Calculated properties

* 6-coordinate surface site on α-AlF3(01-12), ligand transfer F* + NbCl5 → Cl* + NbFCl4, which hands Cl to a top Al atom (originally bonded to 6 F), periodic surface cell, 1.92 nm² in area: r²SCAN+rVV10 (remark: not checked against measurements) energy of the most strongly bound state found relative to the separated reactants -2.08 eV, ΔE from the most strongly bound state found to the isolated products 2.19 eV
* fivefold-coordinated site on GaF3(01-12), ligand transfer F* + TiCl4 → Cl* + TiFCl3, which hands Cl to a top Ga atom (originally bonded to 5 F), periodic surface cell, 2.01 nm² in area: rev-vdW-DF2//r²SCAN+rVV10 (remark: not checked against measurements) energy of the most strongly bound state found relative to the separated reactants -1.67 eV
* fluorine-passivated wurtzite ZnO(10-10) with 11.9 fluorine atoms per nm², ligand transfer F* + SiCl(CH3)3 → Cl* + SiF(CH3)3, which hands Cl to a top Zn atom (originally bonded to 4 F and 1 O), periodic surface cell, 1.34 nm² in area: RPBE//r²SCAN+rVV10 (remark: not checked against measurements; the surface is metastable, as it has a lower form) energy of the most strongly bound state found relative to the separated reactants -0.38 eV, ΔE from the most strongly bound state found to the isolated products -0.38 eV
* amorphous HfO2 with 6.7 F/nm², ligand transfer F* + Al(C2H5)3 → C2H5* + AlF(C2H5)2, which hands C2H5 to a top Hf atom (originally bonded to 5 F and 1 O), periodic surface cell, 1.19 nm² in area: rev-vdW-DF2//r²SCAN+rVV10 (remark: not checked against measurements; one patch of a glass that a learned potential made; the surface is metastable, as it has a lower form) energy of the most strongly bound state found relative to the separated reactants -1.64 eV, ΔE from the most strongly bound state found to the isolated products 1.78 eV
* ZnF2(110), ligand transfer F* + NbCl5 → Cl* + NbFCl4, which hands Cl to a top Zn atom (originally bonded to 5 F), 1.65 nm² cell: RPBE//r²SCAN+rVV10 (remark: not checked against measurements) energy of the most strongly bound state found relative to the separated reactants -0.11 eV
* LaF3(0001), ligand transfer F* + GaCl3 → Cl* + GaFCl2, which hands Cl to a top La atom (originally bonded to 9 F), periodic surface cell, 1.33 nm² in area: RPBE//r²SCAN+rVV10 (remark: not checked against measurements) energy of the most strongly bound state found relative to the separated reactants -0.46 eV, ΔE from the most strongly bound state found to the isolated products 0.85 eV
* fluorinated β-Ga2O3(010), with 11.6 F per nm², ligand transfer F* + AlCl2(CH3) → Cl* + AlFCl(CH3), which hands Cl to a top Ga atom (originally bonded to 3 F and 2 O), 1.37 nm² cell: rev-vdW-DF2//r²SCAN+rVV10 (remark: not checked against measurements; the surface is metastable, as it has a lower form) energy of the most strongly bound state found relative to the separated reactants -2.82 eV, ΔE from the most strongly bound state found to the isolated products 2.18 eV
* fivefold-coordinated site on ScF3(100), ligand transfer F* + GaCl3 → Cl* + GaFCl2, which hands Cl to a top Sc atom (originally bonded to 5 F), periodic surface cell, 1.62 nm² in area: RPBE//r²SCAN+rVV10 (remark: not checked against measurements) energy of the most strongly bound state found relative to the separated reactants -0.53 eV, ΔE from the most strongly bound state found to the isolated products 1.19 eV